## Al<sub>0.625</sub>In<sub>0.375</sub>P/Al<sub>0.375</sub>In<sub>0.625</sub>P interface (substrate: GaAs(001))
HSE06 with spin–orbit coupling results
E<sub>c</sub>(Al0.375In0.625P) - E<sub>c</sub>(Al0.625In0.375P): 0.137 eV

## InP<sub>0.625</sub>As<sub>0.375</sub>/AlSb<sub>0.5625</sub>P<sub>0.4375</sub> interface (substrate: InP(001))
HSE06 with spin–orbit coupling results
remark: the electron barrier from the first layer into the second and hole barrier from the first layer into the second missed their lab checks
E<sub>c</sub>(AlSb0.5625P0.4375) - E<sub>c</sub>(InP0.625As0.375): 0.663 eV